First-principles data

r²SCAN predicts that the (100) surface plane of Sc5GeTe4 in I4/m, tetragonal (4.6 Å thick film) has a surface energy γ of 0.78 J/m².
HSE12 predicts that cadmium on the titanium site (Cd_Ti) in A15 Ti3Pt (16.7% Cd doping) has a density of states within about 0.4 eV of the Fermi energy of 0.640 states/eV per atom.
r²SCAN gives MnAgAl2 in P4/mmm, tetragonal a heat of formation of -0.19 eV/atom.
PBEsol predicts that the (111) surface plane of MoZn3 in Pm-3m, cubic (8.8 Å thick film) has a surface energy γ of 2.04 J/m².
HSE06 predicts that Mg4Si4SeO11 in P1 (middle pair) has a shortest Se···Se pair distance d_min of 3.528 Å.
r²SCAN gives ScZrTe in P4/nmm, tetragonal a unit-cell parameter a of 4.114 Å and a c lattice constant of 8.074 Å.
r²SCAN predicts that a neutral V vacancy (next to 13 V and 1 Zn) in V7Zn in R-3m (32-atom cell) has a density of states within about 0.4 eV of the Fermi energy of 1.191 states/eV per atom.
LDA predicts that RbAlF2Cl2 in P4/mmm, tetragonal has a volume per atom of 18.2 A^3/atom.
PBEsol predicts that As substituting for Ge in ScGe in Cmcm (25% As) has a density of states within about 0.4 eV of the Fermi energy of 0.442 states/eV per atom.
HSE06 predicts that Ir2BiSbSe2 in P21 has a calculated band gap Eg of 1.42 eV.
r²SCAN gives tin on the aluminum site (Sn_Al) (site 1 of 5) in Ga3Al5N7P in P3m1, trigonal (site fraction 1/15) a unit-cell parameter a of 3.237 Å, a c lattice constant of 21.18 Å, a ⟨d⟩ from the doped site to its 4 NNs of 2.186 Å and a volumetric strain based on volume per atom of 2.329 %.
SCAN+rVV10 predicts that the (010) surface plane of ordered GaP0.2As0.6Sb0.2 in Imm2, orthorhombic (6.1 Å thick film) (remark: doubtful: it includes the strain energy of another functional's geometry) has a surface energy γ of 0.83 J/m².